DFT results

GW (G0W0@PBE) gives cubic antiperovskite ClK3O a calculated VBM–CBM gap of 2.83 eV.
r2SCAN+D3(BJ)-ATM gives triclinic H6Li2O10SSe (space group P1) (remark: doubtful: this method may have relaxed the cell to another structure than the given one) a calculated VBM–CBM gap of 4.83 eV.
DFT-HSE06 gives trigonal GaInSb2 (space group P3m1) (sheared by +3% between the [11-20] and [1-100] axes) (remark: doubtful: the step to a band edge, which was taken from another method's bands, may not hold here) a calculated VBM–CBM gap of 0.00 eV. In the lab, unstrained Ga0.5In0.5Sb (alloy, F-43m) shows a band gap of 0.43 eV.
PBE+D3(BJ) gives orthorhombic Mo3NbS8 (space group Imm2) (biaxially strained by +1.6% in the (010) plane) a calculated VBM–CBM gap of 0.00 eV.
SCAN gives hexagonal GeSe (space group P63/mmc) a calculated VBM–CBM gap of 0.00 eV. Measurements on GeSe (Pnma) find a band gap of 1.08 eV (indirect).
DFT-PBEsol predicts that monoclinic Al3GaN6Sc2 (space group C2/m) (C2/m site ordering, fraction of unlike pairs = 57%) has a calculated VBM–CBM gap of 1.71 eV.
HSE06@PBE gives rhombohedral AgLaO2 (space group R-3m) a calculated VBM–CBM gap of 4.23 eV.
DFT-HSE06 predicts that 2H-ScCuO2 (space group P63/mmc) (-1.6% biaxial strain in the (0001) plane) (remark: doubtful: the step to a band edge, which was taken from another method's bands, may not hold here) has a calculated VBM–CBM gap of 3.77 eV. Experimentally, unstrained ScCuO2 (phase not stated) has a band gap of 3.5 eV.
SCAN gives rhombohedral Ge2Si3 (space group R-3m) a calculated VBM–CBM gap of 0.76 eV.
HSE06@PBE gives trigonal S2SeZn3 (space group P3m1) (biaxially strained by +3.6% in the (0001) plane) a calculated VBM–CBM gap of 2.46 eV.
DFT-r2SCAN gives Ta3VSe10 (space group Amm2) a calculated VBM–CBM gap of 0.43 eV.
PBE+D3(BJ) gives orthorhombic AlB3N4 (space group Pmm2) a calculated VBM–CBM gap of 2.44 eV.